First-principles data

Compound	Space group	Case	Functional	Result
Mo₂CuNiAl₈	P4/mmm	-	EAM (force field)	cell volume per atom 20.0 Å³/atom
B₆N₅As	Cm	at 12 GPa	DFT-r2SCAN	longest As–X distance (X = first-shell neighbor) 1.887 Å; relative volume change -3.721 %
B3AlIn2N6	P31m	-	DFT-PBEsol	orientationally averaged electronic relative permittivity εr,∞ 6.428; directionally averaged long-wavelength refractive index 2.535
V4CoP	P4/mcc	-	DFT-PBE	cell volume per atom 12.7 Å³/atom